Computed values

With HSE06 ΔSCF on r²SCAN geometries, we obtain for Ca on Al's site next to Hf on Al's site in wurtzite AlN (P63mc) (charge 0, atom: Hf with 5 N at 1.98 to 2.84 Å, part of the defect) (remark: such values missed their lab check, which had only other elements; the frozen core may make Hf's shifts 10 to 20% too large) a Hf 4f XPS chemical shift vs. Hf on the Al site (q = +1) of -0.77 eV.
With r²SCAN ΔSCF, we obtain for a Hf atom (bonded to 5 O at 1.99 to 2.22 Å, 1 H at 2.31 Å and 1 Pt at 3.00 Å; bonded to the added H; 3.0 Å into the monoclinic HfO2(010) from the electrode's outer plane) at H on O's site (1.7 Å into the monoclinic HfO2(010) from the electrode's outer plane) in a stack of monoclinic HfO₂(010) sandwiched between Pt(111) electrodes (remark: atoms' shifts narrowly missed their lab check; one small model of the interface; the shift's zero is unsure by a few tenths of an eV; the frozen core made Hf's shifts 21% too large in test molecules) a Hf 4f core-level shift relative to the mean binding energy 3 to 5.5 Å from the metal in defect-free monoclinic HfO₂(010) of -0.10 eV.
Calculations on a Hf atom (bonded to 6 O at 1.90 to 2.24 Å and 1 H at 1.94 Å; bonded to the added H; 1.6 Å into the monoclinic HfO2 from the interface) at interstitial H (charge -1; 0.4 Å into the monoclinic HfO2 from the interface) in a stack of amorphous SiO₂ with a monoclinic HfO₂(001) overlayer with r²SCAN ΔSCF on HSE06 geometries (remark: atoms' shifts narrowly missed their lab check; one small model of the interface; the frozen core made Hf's shifts 21% too large in test molecules) yield an E_B(Hf 4f) − mean E_B(Hf 4f, interior of defect-free monoclinic HfO₂) of -1.09 eV.
Calculations on a Hf atom (bonded to 6 O at 2.07 to 2.21 Å; 2.1 Å from the defect's centre; 5.3 Å into the amorphous HfO2 from the interface) at an O vacancy (charge 0; 5.1 Å into the amorphous HfO2 from the interface) in a stack of non-crystalline HfO₂ on top of a single MoS₂ monolayer with r²SCAN ΔSCF on HSE06+D3(BJ) geometries (remark: atoms' shifts narrowly missed their lab check; one small model of the interface; the frozen core made Hf's shifts 21% too large in test molecules) yield a Hf 4f BE shift (reference: mean peak position inside the amorphous HfO₂, defect absent) of -0.78 eV.
Calculations on the Liᵢ–La_{Hf} center in baddeleyite-type hafnium oxide (charge 0, atom: Hf with 7 O at 2.00 to 2.40 Å and 1 Li at 2.50 Å, 2.5 Å from the defect) with PBEsol ΔSCF on r²SCAN geometries (remark: such values missed their lab check, which had only other elements; the frozen core may make Hf's shifts 10 to 20% too large) yield a Hf 4f core-level binding energy shift from the defect-free crystal of -0.11 eV.
With PBEsol ΔSCF on HSE06 geometries, we obtain for a Hf atom (bonded to 6 O at 1.89 to 2.72 Å; 5.2 Å from the defect's centre; 2.2 Å into the amorphous HfO2 from the SiO2/HfO2 interface nearest the channel's lower face) at interstitial H (charge -1; 3.7 Å into the amorphous HfO2 from the SiO2/HfO2 interface nearest the channel's lower face) in a stack of HfO₂-on-SiO₂ dielectric stack on the (110) surface of silicon (remark: atoms' shifts narrowly missed their lab check; one small model of the interface; includes a wider rearrangement of the stack; without the defect, a final state kept from drawing electrons into an empty level; a final state kept from drawing electrons into an empty level; the frozen core made Hf's shifts 21% too large in test molecules) a ΔE_B(Hf 4f) relative to the same atom in the defect-free system of 0.16 eV, a Hf 4f chemical shift due to initial-state effects, relative to the same atom in the defect-free system of 0.19 eV and a final-state contribution to the Hf 4f core-level shift relative to the same atom without the defect of -0.03 eV.
With LAK ΔSCF on r²SCAN geometries, we obtain for a Hf atom (bonded to 6 O at 1.98 to 2.60 Å; 2.7 Å from the defect's centre; 2.9 Å into the amorphous HfO2 from the electrode's outer plane) at an N vacancy (0.3 Å outside the electrode's outer plane) in a stack of amorphous HfO2 between TaN(001) electrodes with 4.8 more O per nm² (remark: atoms' shifts narrowly missed their lab check; one small model of the interface; the stack has a lower, rebuilt form; includes a wider rearrangement of the stack; atoms move off their sites; without the defect, a final state screened by an electron from the metal, up to 1 eV under the poorly screened one; a final state screened by an electron from the metal, up to 1 eV under the poorly screened one; the frozen core made Hf's shifts 21% too large in test molecules) a ΔE_B(Hf 4f) relative to the same atom in the defect-free system of -0.10 eV.
With HSE06 ΔSCF on HSE06+D3(BJ) geometries, we obtain for a Hf atom (bonded to 6 O at 1.96 to 2.23 Å; 4.9 Å from the defect's centre; 2.9 Å into the amorphous HfO2 from the interface) at interstitial H (charge +1; 1.7 Å into the amorphous HfO2 from the interface) in a stack of non-crystalline HfO₂ on top of a single WSe₂ monolayer (remark: atoms' shifts narrowly missed their lab check; one small model of the interface; includes a wider rearrangement of the stack; the frozen core made Hf's shifts 21% too large in test molecules) a ΔE_B(Hf 4f) relative to the same atom in the defect-free system of 0.10 eV.